Computed values

SiH<sub>2</sub>Cl<sub>2</sub> on chlorinated α-Al<sub>2</sub>O<sub>3</sub>(0001) (5.1 nm⁻² terminal Cl, 5.1 nm⁻² bridging OH), coverage 0.73 per nm², intact; r2SCAN+rVV10; closest-contact distance between adsorbate Cl and surface Cl atoms not bonded to each other: 3.61 angstrom; maximum change in Si–H bond length upon adsorption: -0.001 angstrom; maximum change in Si–Cl bond length upon adsorption: 0.000 angstrom